Simulation summary

Cu₂Al₃ (P-3m1, trigonal), spin-orbit: if heavy
functional: DFT (r2SCAN)
resistivity at 300 K of a square wire 8 nm wide in r2SCAN, with any correction for spin-orbit coupling: 24.0 μΩ cm

Zr₃Al₃C (Fd-3m, cubic)
functional: DFT (r2SCAN)
resistivity at 300 K of a square wire 8 nm wide in r2SCAN, with any correction for spin-orbit coupling: 190.1 μΩ cm
Drude lifetime of the electrons at 300 K in r2SCAN, with any correction for spin-orbit coupling: 6.5 fs
phonon-limited resistivity at 77 K by Ziman's formula: 20.33 μΩ cm
plasma energy in r2SCAN, with any correction for spin-orbit coupling: 2.16 eV
rise of the phonon-limited resistivity with temperature at 300 K in r2SCAN, with any correction for spin-orbit coupling: 0.387 % per K
ratio of the highest to the lowest resistivity by direction in r2SCAN, with any correction for spin-orbit coupling: 1.00

BaNi₅Ge₃ (Cmcm, orthorhombic)
functional: DFT (r2SCAN)
resistivity at 300 K of a square wire 8 nm wide in r2SCAN, with any correction for spin-orbit coupling: 44.2 μΩ cm
Drude lifetime of the electrons at 300 K in r2SCAN, with any correction for spin-orbit coupling: 15.4 fs
phonon-limited resistivity at 77 K by Ziman's formula in r2SCAN, with any correction for spin-orbit coupling: 6.93 μΩ cm
plasma energy in r2SCAN, with any correction for spin-orbit coupling: 2.73 eV
rise of the phonon-limited resistivity with temperature at 300 K: 0.360 % per K
ratio of the highest to the lowest resistivity by direction in r2SCAN, with any correction for spin-orbit coupling: 1.65

BaCaAg₃ (Cmcm, orthorhombic)
functional: DFT (r2SCAN)
resistivity at 300 K of a square wire 8 nm wide in r2SCAN, with any correction for spin-orbit coupling: 25.2 μΩ cm
Drude lifetime of the electrons at 300 K in r2SCAN, with any correction for spin-orbit coupling: 16.7 fs
phonon-limited resistivity at 77 K by Ziman's formula in r2SCAN, with any correction for spin-orbit coupling: 4.09 μΩ cm
plasma energy in r2SCAN, with any correction for spin-orbit coupling: 3.96 eV
rise of the phonon-limited resistivity with temperature at 300 K in r2SCAN, with any correction for spin-orbit coupling: 0.342 % per K
ratio of the highest to the lowest resistivity by direction in r2SCAN, with any correction for spin-orbit coupling: 1.73